DFT-r2SCAN run on Y₃Pt₂Au₃ intermetallic (No. 157), substitutional lutetium impurity at the yttrium site, sublattice concentration 1/9 finished: density of states within about 0.4 eV of the Fermi level = 0.523 states/eV per atom
DFT-r2SCAN run on Mg₂Ag₃Cd₃ intermetallic (No. 187) (remark: doubtful) finished: density of states within about 0.4 eV of the Fermi level = 0.274 states/eV per atom
DFT-HSE06 run on magnesium lead germanide (Mg₇PbGe₄) (No. 12), close dopant pair finished: density of states within about 0.4 eV of the Fermi level = 0.236 states/eV per atom
DFT-r2SCAN run on Ca2ScPt4Si3 (C222), neutral Si-on-Pt antisite (site 2 of 3), 30-atom cell finished: density of states within about 0.4 eV of the Fermi level = 0.490 states/eV per atom
DFT-PBEsol run on magnesium cadmium telluride (MgCdTe₂) (No. 12), neutral tellurium-site vacancy (next to 4 Cd and 2 Mg), supercell of 48 atoms finished: density of states within about 0.4 eV of the Fermi level = 0.114 states/eV per atom
SCAN+rVV10 run on AuCuIn₂Sn₄ intermetallic (No. 156), neutral tin-site vacancy (next to 3 Au and 3 Cu), supercell of 32 atoms finished: density of states within about 0.4 eV of the Fermi level = 0.469 states/eV per atom
r2SCAN+rVV10 run on lanthanum manganese germanide (LaMnGe) (No. 129), substitutional indium impurity at the germanium site, sublattice concentration 1/8 finished: density of states within about 0.4 eV of the Fermi level = 0.600 states/eV per atom, spin polarisation near the Fermi level = -34.66 %, net spin moment of the cell = 30.81 μB, largest spin moment on one atom = 4.059 μB
rVV10 run on zirconium vanadium tin selenide (ZrV₂SnSe₈) (No. 10), substitutional tantalum impurity at the vanadium site (site 1 of 2), sublattice concentration 1/4 finished: density of states within about 0.4 eV of the Fermi level = 0.529 states/eV per atom, spin polarisation near the Fermi level = 49.99 %, net spin moment of the cell = 3.623 μB, largest spin moment on one atom = 1.640 μB
r2SCAN+SOC run on Hf2ScNb5C8 (P1), close pair finished: density of states within about 0.4 eV of the Fermi level = 0.281 states/eV per atom
HSE12s run on Ti₂NbZn intermetallic (No. 123), neutral niobium-site vacancy, supercell of 32 atoms finished: density of states within about 0.4 eV of the Fermi level = 0.862 states/eV per atom
DFT-r2SCAN run on HfZrCN (No. 119), neutral nitrogen-site vacancy, supercell of 32 atoms finished: density of states within about 0.4 eV of the Fermi level = 0.243 states/eV per atom
DFT-PBEsol run on zirconium titanium silicide (Zr₂TiSi₂) (No. 127) finished: density of states within about 0.4 eV of the Fermi level = 0.844 states/eV per atom
HSE12 run on Sc2AsTe (P63/mmc), (11-20) surface, 7.8 Å film finished: density of states within about 0.4 eV of the Fermi level = 0.395 states/eV per atom
DFT-PBEsol run on MgRuIrSn intermetallic (No. 216), substitutional antimony impurity at the tin site, 12.5% Sb-doped finished: density of states within about 0.4 eV of the Fermi level = 0.400 states/eV per atom
DFT-PBEsol run on orthorhombic copper germanium selenide, substitutional lead impurity at the germanium site, sublattice concentration 1/5 (remark: doubtful: it relaxed to a cell whose proportions differ from the given one's by over 8%) finished: density of states within about 0.4 eV of the Fermi level = 0.264 states/eV per atom
DFT-r2SCAN run on Pd2In (Pnma) finished: density of states within about 0.4 eV of the Fermi level = 0.385 states/eV per atom
SG4 run on Rh₅PtAl₆ intermetallic (No. 65) finished: density of states within about 0.4 eV of the Fermi level = 0.327 states/eV per atom
optB88-vdW run on zirconium zinc antimonide (Zr₆ZnSb₂) (No. 189) finished: density of states within about 0.4 eV of the Fermi level = 0.810 states/eV per atom
DFT-HSE06 run on Sr2Ag3ZnAl4 (C222) finished: density of states within about 0.4 eV of the Fermi level = 0.391 states/eV per atom
DFT-r2SCAN run on TaRh₂Ga intermetallic (No. 123), neutral rhodium-site vacancy, supercell of 32 atoms finished: density of states within about 0.4 eV of the Fermi level = 0.482 states/eV per atom
SG4 run on Ti₄WC₄N (No. 166), neutral carbon-site vacancy (next to 3 Ti and 3 W), supercell of 40 atoms finished: density of states within about 0.4 eV of the Fermi level = 0.309 states/eV per atom
LAK run on Sr₂CaAu intermetallic (No. 63), substitutional sodium impurity at the calcium site, sublattice concentration 1/6 finished: density of states within about 0.4 eV of the Fermi level = 0.840 states/eV per atom
LAK run on zirconium tantalum germanide (Zr₅TaGe₄) (No. 83), neutral zirconium-site vacancy (6-fold site), supercell of 30 atoms finished: density of states within about 0.4 eV of the Fermi level = 0.582 states/eV per atom
vdW-DF-C09 run on NiCu5Al4 (P3m1) finished: density of states within about 0.4 eV of the Fermi level = 0.497 states/eV per atom